DFT results

1. WSTe (Pmma), 2D form, 1-layer: HSE06+D3 calculated band gap 1.8 eV
2. ScNi2Cu4 (I4/mmm), (101) surface, 11.2 Å film: DFT-PBEsol surface formation energy 2.0 J/m²